Calculated properties

* LiCaAs (P-6m2): DFT-PBEsol formation energy per atom -0.92 eV/atom
* orthorhombic RuRhPtAl₃ (#38), biaxially strained by +1.5% in the (001) plane: DFT-HSE06 electronic density of states near the Fermi level (within about 0.2 eV) 0.158 states/eV per atom, strain energy 7.250 meV/atom, direction-averaged in-plane stress σ_ip (positive for tension) 5.623 GPa
* monoclinic Cu₂MgSnSSe₃ (#8): DFT-r2SCAN lowest zone-center optical phonon frequency (negative if imaginary) 60.49 cm^-1
* trigonal Pd₂Au₇ (#162): MS1 electronic density of states near the Fermi level (within about 0.4 eV) 0.385 states/eV per atom
* triclinic Ca₂V₂O₇ (calcium pyrovanadate) (#2), +1.5% strain applied along the [010] axis: r²SCAN+D3(BJ) mean electronic dielectric constant ε_∞ 3.752, direction-averaged n(0) 1.937
* LiNbO3-type ZnGeO3 (R3c): r²SCAN+D3(BJ)-ATM ε_s 17.7
* orthorhombic Si₃GeS₄Se₄ (#44): rVV10 cell volume per atom 25.3 Å3/atom
* La2YC3O9F3 (Amm2): DFT-PBEsol mean electronic dielectric constant ε_∞ 3.354, direction-averaged n(0) 1.831